Calculated properties

Ti [P63/mmc], unsupported (10-10) film with a thickness of 1.78 nm, made, atomic layers: 14, termination: Ti (both surfaces), as-cut outer layer spacing: 0.85 Å by RPBE on rescaled r2SCAN geometries (remark: functionals differ widely on its moments) -> maximum atomic magnetic moment 0.40 μB, minimum atomic magnetic moment m_min (negative when opposite to the largest moment) -0.07 μB, net magnetic moment per 14-atom cell (sum of atomic moments) 1.22 μB